First-principles data

| Crystal | Symmetry | Theory | Result |
|---|---|---|---|
| KLi₂SbS₄ | I4̄2m, tetragonal | DFT (LDA) | calculated band gap 2.07 eV |
| BaCu₂TiTe₃Se | P1, triclinic | PET-OMat-S (machine-learned potential) | volume 30.8 Å³ per atom |